RPBE//rev-vdW-DF2 run on Al1 Ni1 [Pm-3m], (210) face, outer planes as cut: Al/Ni/Al/Ni at depths of 0.0/0.6/1.3/1.9 Å (remark: not checked against measurements) finished: surface energy (at mid-range chemical potentials) = 1.67 J/m²
ωB97M-V/SMD//B3LYP-D4 run on the aqueous cleavage of the Si-H bond of Si(OSiH3)3-H (a cluster model of silicon's native oxide) by F⁻, 3 further explicit waters, etchant at 1 mol/L, associative path (remark: this method missed its lab check) finished: electronic energy of the reactant complex relative to the separated reactants = -25.3 kJ/mol, electronic energy of the first transition state relative to the separated reactants (Si-F forms) = -45.0 kJ/mol, electronic energy of the intermediate relative to the separated reactants (adduct) = -54.2 kJ/mol, electronic energy of the second transition state relative to the separated reactants (Si-O forms, Si-H breaks and 2 H transfers) = 23.0 kJ/mol, electronic energy of the product complex relative to the separated reactants = -118.8 kJ/mol
optB88-vdW//r2SCAN+rVV10 run on OH-terminated disordered RuO2 layer on Ru(0001) at 3.8 OH/nm², modelling native ruthenium oxide, reaction Ru(EtCp)2 → C14H17Ru* + H* (by C-H scission; Ru(EtCp)2 = bis(ethylcyclopentadienyl)ruthenium) at a full inhibitor layer of (dimethylamino)trimethylsilane (bound by SiMe3(NMe2) + H* → SiC3H9* + C2H7N; 2.5 per nm²), surface cell area 1.57 nm² (remark: not checked against measurements; a product has no bond to the surface, and might desorb; its electronic state is in doubt; one patch of a glass that a learned potential made) finished: reaction energy (from the separated reactants to the adsorbed products) = 1.26 eV
PBEsol on r2SCAN geometries run on m-ZrO2(010) with TiN(001) top and bottom electrodes and 5.5 additional O atoms per nm², Cl on O's site (2.1 Å into the monoclinic ZrO2(010) from the electrode's outer plane; nearest its centre are Cl at 0.0 Å, Ti at 2.4 Å and Zr at 2.5 Å) in a stack (remark: atoms' shifts narrowly missed their lab check; one small model of the interface) finished: initial-state Ti 2p binding-energy shift caused by the defect (one atom 3.2 Å from the defect's centre) = -0.01 eV, initial-state O 1s binding-energy shift caused by the defect (one atom 3.2 Å from the defect's centre) = 0.10 eV, initial-state Zr 3d binding-energy shift caused by the defect (one atom 3.3 Å from the defect's centre) = 0.06 eV, initial-state N 1s binding-energy shift caused by the defect (one atom 3.4 Å from the defect's centre) = -0.05 eV
DFT-HSE06 run on Ge-I, substitutional oxygen (O_Ge), defect charge -1, 1 unpaired spin, O shifted off its lattice site, akin to an interstitial-vacancy complex (remark: from a small supercell, whose images affect the defect strongly) finished: distance from O to Ge (the 2 nearest Ge among the neighbors of O and of its starting site) = 1.84 Å, distance from O to Ge (the 3rd nearest Ge among the neighbors of O and of its starting site) = 2.91 Å, distance from O to Ge (the 4th nearest Ge among the neighbors of O and of its starting site) = 2.98 Å
harmonic transition-state theory on RPBE//rev-vdW-DF2 run on the reaction Ti(CH3)Cl2* + AlH3Cl* → TiH(CH3)Cl2* + AlH2Cl* on Al-terminated γ-TiAl(110) (remark: may include the slab's own magnetism; a bond is so stretched that an adsorbate may be little more than its pieces; no saddle, as the path falls straight to the products) finished: log10 of the forward rate constant in s⁻¹ (200 °C, per site at unit coverages) = 10.3, log10 of the forward rate constant in s⁻¹ (300 °C, per site at unit coverages) = 10.7, log10 of the forward rate constant in s⁻¹ (400 °C, per site at unit coverages) = 11.0
DFT-HSE06 run on Si-I, nitrogen-tin pair (N_Si–Sn_Si), most stable geometry for each charge state finished: transition level above the valence band top at a hydrostatic volume change of -1.5% (0/-1) = 0.942 eV, transition level above the valence band top at a hydrostatic volume change of +1.5% (0/-1) = 0.968 eV, transition level above the valence band top at +2% biaxial strain in the (001) plane in the most favourable orientation (0/-1) = 0.781 eV, transition level above the valence band top at -1% strain under uniaxial stress along [110] in the most favourable orientation (0/-1) = 0.851 eV, transition level above the valence band top at +1% strain under uniaxial stress along [110] in the most favourable orientation (0/-1) = 0.890 eV
HSE06 on r2SCAN+rVV10 geometries run on vacancy-compensated La-doped Pca2₁ Hf0.5Zr0.5O2, La on 6.25% of cation sites and vacancies on 1.56% of O sites, +2% biaxial strain relative to the polar phase's (001) plane, lowest-energy orientation for this phase, one Hf15Zr15La2O63 SQS cell (remark: not checked against measurements) finished: calculated band gap (counting any defect levels) = 5.04 eV
PBEsol ΔSCF on r2SCAN+rVV10 geometries run on bare RuAl(110), Ru atom (bonded to 10 C) of intact adsorbed RuCp2, coverage 1.00 per nm² (remark: its lab check passed, but had no case like this; at best metastable, as a reacted form is lower; a charge-transfer final state, so the main line may lie higher; less sure for a transition metal in a compound) finished: core-level Ru 3d5/2 binding-energy shift (relative to the substrate's own line) = 1.65 eV
transition-state theory on ωB97M-V//r2SCAN+rVV10 run on amorphous MoO3 with an OH density of 4.1 nm⁻², as a model of native Mo oxide, reaction O-H* + HfCl4 → O-HfCl3* + HCl, surface cell area 1.46 nm², p = 10 Pa (remark: not checked against measurements; one patch of a glass that a learned potential made) finished: Arrhenius activation energy of desorption of the gaseous product (250 °C) = 0.46 eV, log10 of the rate constant of desorption of the gaseous product in s⁻¹ (250 °C) = 11.1
CCSD(T)//ωB97X-D3(BJ) run on abstraction SiH(CH3)3(g) + H(g) → Si(CH3)3(g) + H2(g) finished: reaction enthalpy at 298 K = -39.4 kJ/mol
ωB97X-D3(BJ) run on gaseous GeH3(NiPr2), name: (diisopropylamino)germane finished: shortest Ge-H distance (center to ligand) = 1.537 Å, longest Ge-H distance (center to ligand) = 1.549 Å, Ge-N distance = 1.831 Å, smallest H-Ge-H angle = 108 degrees, largest H-Ge-H angle = 111 degrees, smallest H-Ge-N angle = 107 degrees
transition-state theory on optB88-vdW//r2SCAN+rVV10 run on amorphous SiO2 with 4.1 OH per nm², MoCl5 adsorbed on a full inhibitor layer of bis(dimethylamino)dimethylsilane (bound by SiMe2(NMe2)2 + H* → SiC4H12N* + C2H7N; 2.1 per nm²), 1.45 nm² cell, gas at 10 Pa (remark: not checked against measurements; one patch of a glass that a learned potential made; the slab has a lower form; with estimated vibrations) finished: log10 of the equilibrium fractional coverage by the intact molecule, ignoring reactions (400 °C) = -6.6
DFT-PBEsol run on rutile cell of 12 TiO2 formula units in which 4 Mg and 8 Ta occupy Ti sites, lowest-energy config. found, stress = 0, SG P42/mnm, ideal rutile axes a ≤ b (remark: the same calculation in PBEsol on the r2SCAN+rVV10 structure missed its lab check) finished: optical permittivity along a = 4.98, optical permittivity along b = 4.98, optical permittivity along c = 5.44
HSE06 on r2SCAN geometries run on amorphous In-Zn-O with In:Zn = 1:2, Zn atom (bonded to 4 O at 1.95 to 2.11 Å), defect-free, melt-quenched sample 1 (remark: such values missed their lab check; a learned potential made the glass) finished: quadrupole coupling C_Q of ⁶⁷Zn = 22.3 MHz
scalar-relativistic r2SCAN run on Ga–Re pair (neutral atoms, isolated), state: lowest found, ratio: interaction energy / unscreened nuclear repulsion energy (remark: not checked against measurements) finished: screening function (0.8 Å apart) = 0.0109, screening function (0.9 Å apart) = 0.00742
DFT-HSE06 run on hydrogen adatom on a free-standing trigonal-prismatic (2H) WTe2 monolayer finished: most stable charge with Fermi level in mid gap = 1 e, highest stable charge = 1 e, lowest stable charge = -1 e
r2SCAN-D4//ωB97X-D3(BJ) run on gas-phase ion-pair formation e⁻ + Zr(MeCp)2Me(OMe) → Zr(MeCp)2Me⁺ + OCH3⁻ + e⁻ (remark: not checked against measurements) finished: thermochemical threshold energy at 0 K = 8.39 eV
LAK on r2SCAN geometries run on amorphous In-Ga-O with In:Ga = 1:5, O atom (bonded to 1 In and 2 Ga; 3.10 Å from the defect) at an O vacancy (charge 0; the missing O was bonded to 4 Ga; nearest metals Ga at 1.3 Å, Ga at 1.6 Å, Ga at 2.3 Å, Ga at 2.3 Å and Ga at 3.4 Å) (remark: such values missed their lab check; a learned potential made the glass) finished: quadrupole coupling C_Q of ¹⁷O = 5.14 MHz
HSE06 on r2SCAN+rVV10 geometries run on wurtzite AlN with Mg on 16.7% of the cation sites and Ta on 8.33% of the cation sites, (0001) film at 0% biaxial strain, one quasi-random Al36Mg8Ta4N48 cell, uniform polarization reversal through the layered hexagonal structure (remark: not checked against measurements) finished: switching barrier = 318.0 meV per formula unit
RPBE run on single copper adatom on Ta(110) whose surface layer is a quarter Mo (remark: not checked against measurements; the added element's arrangement is assumed) finished: hopping diffusion barrier in the easiest direction = 0.356 eV
LAK + Boltzmann transport with a constant relaxation time run on Cu2 P1 Ti1 [I41/amd], r2SCAN-optimized geometry (remark: the same calculation in r2SCAN missed its lab check on Hall coefficients for a constant mean free path; the mean Hall coefficient's sign depends on the scattering that is assumed) finished: ordinary weak-field Hall coefficient at 295 K (negative if electron-like) (field along a) = 1.12 ×10⁻¹⁰ m³/C, ordinary weak-field Hall coefficient at 295 K (negative if electron-like) (field along c) = -0.468 ×10⁻¹⁰ m³/C, ordinary weak-field Hall coefficient at 295 K (negative if electron-like) (averaged over directions) = 0.592 ×10⁻¹⁰ m³/C
PBEsol on rescaled r2SCAN geometries run on Al [Fm-3m], N-N pair (interstitial N), 108-site supercell, pair separation 2.84 Å, 1 common host neighbor, each N coordinated by 4 Al (remark: not checked against measurements; takes r2SCAN's k-mesh correction, which is too large for this functional; the interaction reaches far, so further shells and periodic images may matter) finished: binding energy (positive if they attract) = 0.316 eV
ωB97M-V//r2SCAN+rVV10 run on adsorbate-free α-Al2O3(0001), etch step *OH + *OH → *O + H2O(g) (H2O forming from OH and a neighbouring OH; once the site has reacted with 2 HCl), 1.37 nm² supercell (remark: not checked against measurements; the initial surface may have a lower form) finished: activation barrier = 1.55 eV, reverse barrier (from the adsorbed products) = 0.02 eV, overall barrier (largest rise from any state to a later one, desorption included) = 2.89 eV